First-principles data

r2SCAN ΔSCF on r2SCAN+rVV10 geometries run on bare Mo(110), surface Mo atom (bonded to 10 Mo, and to Zn of the adsorbate; level with the adsorbate-free surface's top heavy atom; one of 3 alike) beside intact adsorbed ZnMe2, coverage 0.89 per nm² (remark: its lab check passed, but had no case like this; at best metastable, as a reacted form is lower) finished: Mo 3d5/2 core-level binding energy relative to EF (calibrated against one experimental peak) = 227.67 eV, Mo 3d5/2 BE shift from the substrate signal = -0.22 eV, Mo 3d5/2 XPS shift due to initial-state effects, measured from the substrate's own peak = -0.09 eV, ΔBE_final(Mo 3d5/2) vs. substrate peak = -0.13 eV